Ti4Zr3N7 in Immm, -3% equibiaxial strain in (100), other strain components zero | PET-OMat-S (machine-learned potential) | energy relative to the unstrained cell 38.95 meV/atom | mean in-plane stress, positive in tension -20.73 GPa
LiH in Fm-3m, -2% biaxial strain in the (001) plane | DFT-PBEsol | energy relative to the unstrained cell 2.043 meV/atom | mean in-plane stress, positive in tension -2.178 GPa
CoRu5 in P-3m1, biaxial ε∥ = -1.5%, (0001) plane | MACE-MPA-0 (machine-learned potential) | energy relative to the unstrained cell 13.80 meV/atom | mean in-plane stress, positive in tension -11.23 GPa
In2PAs in P3m1, +3% biaxial strain in the (0001) plane, other dimensions held | DFT (LDA) | energy relative to the unstrained cell 20.89 meV/atom | mean in-plane stress, positive in tension 4.030 GPa
Cd2Hg2SeSTe2 in Pmm2, biaxial ε∥ = +1%, (001) plane | DFT (LDA) | energy relative to the unstrained cell 0.750 meV/atom | mean in-plane stress, positive in tension 0.432 GPa
alpha-quartz SiO2, +2% uniaxial strain parallel to [0001] | DFT-PBE | energy relative to the unstrained cell 1.546 meV/atom | uniaxial stress, positive in tension 1.944 GPa
CdZn3S4 in P3m1, -0.75% biaxial strain in the (10-10) plane | Stillinger-Weber (force field) | energy relative to the unstrained cell 1.015 meV/atom | mean in-plane stress, positive in tension -1.038 GPa
CoRhAs in Pnma, +1.2% uniaxial strain parallel to [010] | MACE-MPA-0 (machine-learned potential) | energy relative to the unstrained cell 1.060 meV/atom | uniaxial stress, positive in tension 2.169 GPa
TiHfS2Se2, 2D sheet, both in-plane lattice constants changed by +0.5% | DFT-PBEsol | energy relative to the unstrained cell 0.346 meV/atom | mean in-plane stress, positive in tension 0.428 N/m
Zr2PbBaO6 in Pmm2, ε = +3% along [001], all other strain components zero | rVV10 | energy relative to the unstrained cell 7.182 meV/atom | uniaxial stress, positive in tension 4.736 GPa
Al2Ga2P3As in Amm2, +1.2% uniaxial strain parallel to [010] | DFT (LDA) | energy relative to the unstrained cell 1.198 meV/atom | uniaxial stress, positive in tension 1.553 GPa
CaF2 in Fm-3m, strained +4.5% in shear between [001] and [110] | DFT-PBEsol | energy relative to the unstrained cell 2.785 meV/atom | shear stress 1.490 GPa
WMoSe4 in P-6m2, +4.5% biaxial strain in the (0001) plane, other dimensions held | PBE+D3(BJ) | energy relative to the unstrained cell 52.21 meV/atom | mean in-plane stress, positive in tension 8.705 GPa
In3AlO6 in R3, +1.6% biaxial strain in the (0001) plane | DFT-PBEsol | energy relative to the unstrained cell 6.415 meV/atom | mean in-plane stress, positive in tension 5.725 GPa
SnSeTe, sheet, +3.6% biaxial strain in its plane | MACE-MPA-0 (machine-learned potential) | energy relative to the unstrained cell 20.37 meV/atom | mean in-plane stress, positive in tension 1.783 N/m
ordered Ge2.5Si0.5N4 in Pm, biaxial ε∥ = -3.6%, (001) plane | DFT-PBEsol | energy relative to the unstrained cell 37.25 meV/atom | mean in-plane stress, positive in tension -14.22 GPa
PdBa2O3 in Immm, biaxial ε∥ = +3%, (001) plane | MACE-MPA-0 (machine-learned potential) | energy relative to the unstrained cell 12.26 meV/atom | mean in-plane stress, positive in tension 3.400 GPa
ordered Si0.5Ge0.5 in Cm, strained +0.75% in shear between [001] and [010] | Tersoff (force field) | energy relative to the unstrained cell 0.157 meV/atom | shear stress 0.312 GPa
WMoO6 in Fm-3m, +2.4% biaxial strain in the (001) plane | DFT-PBE | energy relative to the unstrained cell 23.02 meV/atom | mean in-plane stress, positive in tension 11.82 GPa
NiPtCo6 in P-6m2, -0.8% uniaxial strain parallel to [0001] | SevenNet-l3i5 (machine-learned potential) | energy relative to the unstrained cell 0.797 meV/atom | uniaxial stress, positive in tension -2.779 GPa
Zn2PdPt in Pmmm, biaxial ε∥ = +1%, (001) plane | PET-OMAD-S (machine-learned potential) | energy relative to the unstrained cell 2.311 meV/atom | mean in-plane stress, positive in tension 2.662 GPa
InGaAl4Sb6 in P3m1, +1.6% biaxial strain in the (0001) plane | DFT-PBE | energy relative to the unstrained cell 4.836 meV/atom | mean in-plane stress, positive in tension 1.541 GPa
BiNaRb2Cl6 in P4/mmm, biaxial ε∥ = -1%, (001) plane | DFT-PBE | energy relative to the unstrained cell 1.463 meV/atom | mean in-plane stress, positive in tension -0.601 GPa
Ni6BSi2 in P-62m, biaxial ε∥ = +1.6%, (10-10) plane | PET-OMAD-S (machine-learned potential) | energy relative to the unstrained cell 4.450 meV/atom | mean in-plane stress, positive in tension 4.392 GPa